We ran LDA on Ba₄MgSe₅ (R-3m) and found that its volume is 31.2 Å³/atom.
We ran PBEsol on LiNbSeO₆ (R3) (remark: doubtful: two programs disagree under PBEsol) and found that its formation energy is -1.68 eV/atom.
We ran AM05 on SrIr₂As₂ (I4/mmm) and found that its density of states within about 0.2 eV of the Fermi level is 0.416 states/eV per atom.
We ran HSE06 on Cu₂InScO₄ (C2/m) and found that its theoretical smallest direct gap is 2.715 eV.
When TlPbI3 (R-3) is calculated with PET-OMat-S (machine-learned potential) (remark: without LO-TO splitting), the highest zone-center phonon is 90 cm-1.
When Mg₂HfZr₃In₆ (I4mm) (under an applied pressure of 3 GPa) is calculated with PBEsol, the density of states within about 0.4 eV of the Fermi level is 0.537 states/eV per atom.
We ran HSE06 on Nb₃As (Pm-3n) and found that its density of states within about 0.2 eV of the Fermi level is 0.283 states/eV per atom.
When Ge2C (I41/amd) is calculated with HLE17, the theoretical band gap is 0.00 eV.
We ran PBEsol+D3 on Mg₈SeSTe₆ (Pm) ([010] axis strained uniaxially by +1%) and found that its theoretical smallest direct gap is 2.439 eV.
We ran BLYP on sodium peroxide (P4₂/mnm) and found that its theoretical smallest direct gap is 2.235 eV.
We ran PET-OMat-S (machine-learned potential) on CaMgLaAg (P4mm) and found that its shear modulus (Hill average) is 16.17 GPa, its Young's modulus (Hill average) is 41.78 GPa, its elastic constant C11 is 46.73 GPa, its elastic constant C12 is 31.21 GPa, its elastic constant C13 is 24.97 GPa and its elastic constant C33 is 45.87 GPa.
We ran PBEsol on Pd₂PtAl (P4/mmm) and found that its formation energy is -0.57 eV/atom.
When NaGaO2 (I-42d) is calculated with PBEsol (remark: without LO-TO splitting), the highest zone-center phonon is 712 cm-1.
When HfVSe₂Te₂ (P-6m2) is calculated with r2SCAN+rVV10, the magnetic moment is 0.19 μB/atom.
We ran rSCAN on Mg₄VO₅ (I4/m) (remark: not the ground state; doubtful: it includes the strain energy of another functional's geometry) and found that its formation energy is -2.88 eV/atom.
We ran mTASK on BaPbCdO₂Br₂ (Cm) and found that its theoretical smallest direct gap is 4.410 eV.
When MgPb₃Sn₂S₆ (P3m1) is calculated with HSE06, the volume is 24.4 Å³/atom.
When CaCu₄In (F-43m) ([001] axis strained uniaxially by +0.75%) is calculated with r2SCAN, the theoretical band gap is 0.00 eV.
We ran r2SCAN+rVV10 on Sr₂NiCuSb₂ (P-6m2) and found that its density of states within about 0.2 eV of the Fermi level is 0.546 states/eV per atom.
When Pb₂GeSe₂Te (P3m1) (in the unit cell of Pb₂SnSe₂Te) is calculated with LDA (remark: without LO-TO splitting), the highest zone-center phonon is 160 cm-1.
We ran PBEsol on HgMg₂ZnSeTe₃ (Amm2) and found that its formation energy is -0.58 eV/atom.
When tin(IV) selenide (R-3m) is calculated with HISS+SOC (remark: doubtful: it includes the strain energy of another functional's geometry), the energy relative to the octahedral (1T) structure is 1.25 meV/atom.
When Mg₂InGa (P4/mmm) is calculated with PBEsol, the formation energy is -0.13 eV/atom.
When SrHfF6 (Fm-3m) is calculated with LDA (VWN), the theoretical band gap is 7.06 eV.